| Crystal | Space group | Functional | Static k value | observed |
|---|---|---|---|---|
| Hg$_2$Sb$_3$I | #15 | r²SCAN+rVV10 | 22.8 | - |
| LiAu2P | I41/amd | r²SCAN+rVV10 | 15.8 | - |
| NaTaMoO6 | Cm | r²SCAN+rVV10 | 22.1 | - |
| SrHf$_4$(PO$_4$)$_6$ | #148 | r2SCAN | 10.1 | - |
| Na$_3$(BF$_4$)F$_2$ | #11 | r²SCAN+rVV10 | 5.5 | - |
| NaPbP | #186 | r²SCAN+rVV10 | 14.7 | - |
| Sc$_2$WO$_6$ | #18 | r2SCAN | 28.2 | - |
| Rb$_2$Ti$_3$O$_7$ | #166 | PBEsol | 23.7 | - |
| SrBe$_3$O$_4$ | #190 | r²SCAN+rVV10 | 8.2 | - |
| PbGeBr2Cl2 | Pm | r²SCAN+rVV10 | 16.2 | - |
| BaZnPF | P4/nmm | r2SCAN | 15.9 | - |
| KLiPdAs2 | Cmcm | r²SCAN+rVV10 | 22.4 | - |
| Cd$_2$At$_2$IO$_9$(IO$_3$) | #4 | r²SCAN+rVV10 | 15.3 | - |
| K$_2$NaGaP$_2$ | #72 | r2SCAN | 11.1 | - |
| Rb$_2$CuRhBr$_6$ | #79 | r²SCAN+rVV10 | 11.6 | - |
| SnF2 | Fdd2 | r2SCAN | 15.2 | - |
| K$_2$O$_2$ | #189 | r2SCAN | 6.2 | - |
| Li$_3$AlGeO$_5$ | #15 | r2SCAN | 22.7 | - |
| Na$_3$AlF$_6$ | #146 | r2SCAN | 5.7 | Na3AlF6 (cryolite, P21/c): static permittivity 8.1 |
| Zr(SCN)$_2$S | #1 | r²SCAN+rVV10 | 25.3 | - |
| Cu$_3$PS$_4$ | #121 | r2SCAN | 10.7 | - |
| CaBeO2 | I-42d | r2SCAN | 13.9 | - |
| LaIO$_4$ | #7 | r²SCAN+D4 | 23.6 | - |
| KBaSb | F-43m | r2SCAN | 9.0 | - |
| Na$_2$Li(NO$_3$)$_3$ | #9 | r2SCAN | 6.6 | - |
| τ-Zr(HPO$_4$)$_2$ | - | r2SCAN | 7.3 | - |
| LuBeF$_5$ | #85 | r2SCAN | 6.1 | - |
| AgI | #156 | r2SCAN | 10.8 | AgI (sphalerite, F-43m): static permittivity 10 |
| NaSbTe2 | R-3m | r²SCAN+rVV10 | 65.0 | - |
| Cs$_5$CuI$_4$ | #83 | r²SCAN+rVV10 | 7.0 | - |
| Ca13Mg8Te7O42 | R3 | r2SCAN | 20.4 | - |
| InSiTe$_3$ | #148 | r²SCAN+rVV10 | 16.8 | - |